Formula & Space group & Theory & Remark & Result \\
\hline
monoclinic Al$_2$Si$_2$SO$_5$ & Cm & AM05 & doubtful & hole mass (harmonic mean over directions) 2.040 m_e \\
orthorhombic CsMgCuSe$_2$ & Cmme & LDA & doubtful & hole mass (harmonic mean over directions) 0.836 m_e \\
Rb3NaCuI5 & Imm2 & r²SCAN & - & hole mass (harmonic mean over directions) 1.180 m_e; highest zone-centre vibration of the computed cell 208.4 cm⁻¹ \\
BaSr2As2 & P-3m1 & mTASK & doubtful & hole mass (harmonic mean over directions) 1.562 m_e \\
monoclinic SrPtAs$_2$O$_8$ & C2/m & LDA & doubtful & hole mass (harmonic mean over directions) 2.551 m_e \\
monoclinic La$_2$Bi$_2$O$_4$SeS & Pm & GGA-PBEsol & doubtful & hole mass (harmonic mean over directions) 0.905 m_e \\
monoclinic La$_3$BiS$_3$ & C2/m & r²SCAN+D3(BJ)-ATM & - & hole mass (harmonic mean over directions) 0.419 m_e \\
rhombohedral BiScF$_6$ & R$\bar{3}$ & GGA-PBEsol & doubtful & hole mass (harmonic mean over directions) 0.861 m_e \\
tetragonal SrAg$_2$S$_2$ & I4$_1$/amd & WC & - & hole mass (harmonic mean over directions) 0.468 m_e \\
rhombohedral MnPtO$_3$ & R$\bar{3}$ & GGA-PBEsol & doubtful & hole mass (harmonic mean over directions) 1.662 m_e \\
MgCrO4 & I41/amd & LDA & - & hole mass (harmonic mean over directions) 3.479 m_e \\
TlHBr2 & I4/mcm & MN12-L & - & hole mass (harmonic mean over directions) 0.642 m_e \\